DFT results

ZnInGaSe4 [I-4] by r2SCAN's bands and phonons, by Fröhlich's formula => Fröhlich polaron coupling constant for the carrier type with stronger coupling, using phonons from r2SCAN 0.90